Within r2SCAN meta-GGA, Ca2FP (Pmmn) is found to have a D_calc of 2.55 g/cc, a formation energy with respect to competing phases of 23 meV per atom and an atomization energy per atom of 4.52 eV/atom.

BrLaNeO (P4/nmm) was studied in r2SCAN+rVV10, where its D_calc equals 4.56 g/cc, its formation energy with respect to competing phases equals 41 meV per atom and its atomization energy per atom equals 4.62 eV/atom.

Li2AgAs (Cmcm) was studied in r2SCAN+rVV10, where its D_calc equals 4.66 g/cc, its formation energy with respect to competing phases equals 48 meV per atom and its atomization energy per atom equals 2.87 eV/atom.

Within r2SCAN meta-GGA, Br5Cs2Mn (P4/mmm) is found to have a D_calc of 3.86 g/cc, a formation energy with respect to competing phases of 4 meV per atom and an atomization energy per atom of 2.97 eV/atom.

Measurements on PbF2 (Fm-3m) find a density of 7.76 g/cm³ (fluorite, 298 K, X-ray density). Measurements on PbF2 (phase not stated) find a cohesive energy of 3.51 eV per atom (heats of formation). Within GGA-PBE, PbF2 (Fm-3m) is found to have a D_calc of 7.54 g/cc, a formation energy with respect to competing phases of -229 meV per atom and an atomization energy per atom of 4.12 eV/atom.

Within r2SCAN+rVV10, ordered LiIn0.5Al0.5S2 (P-42m) is found to have a D_calc of 2.83 g/cc and an atomization energy per atom of 4.03 eV/atom.

Nb8Ti5 (I4/m) was studied in GGA-PBEsol, where its D_calc equals 7.32 g/cc and its DOS at the Fermi level equals 1.71 per eV per atom.

Experiment gives MnAl2O4 (Fd-3m) a density of 4.04 g/cm³ (spinel, X-ray density). Within r2SCAN meta-GGA, galaxite (manganese(II) aluminate) is found to have a D_calc of 4.17 g/cc, a formation energy with respect to competing phases of -27 meV per atom and an atomization energy per atom of 6.04 eV/atom.

Within r2SCAN meta-GGA, As4EuRu4Sr (P4/mmm) is found to have a D_calc of 8.09 g/cc, a formation energy with respect to competing phases of 1 meV per atom, an atomization energy per atom of 4.84 eV/atom and a DOS at the Fermi level of 0.37 per eV per atom.

Within r2SCAN+U, CoFe5O8 (C2/m) is found to have a D_calc of 5.19 g/cc and a formation energy with respect to competing phases of -1 meV per atom.

GaGe5LuMn6 (P-6m2) was studied in r2SCAN meta-GGA, where its D_calc equals 8.24 g/cc, its formation energy with respect to competing phases equals 17 meV per atom, its atomization energy per atom equals 3.82 eV/atom and its DOS at the Fermi level equals 0.38 per eV per atom.

Within GGA-PBE, CsHgI (P63/mmc) is found to have a D_calc of 5.03 g/cc, a formation energy with respect to competing phases of 45 meV per atom and an atomization energy per atom of 1.74 eV/atom.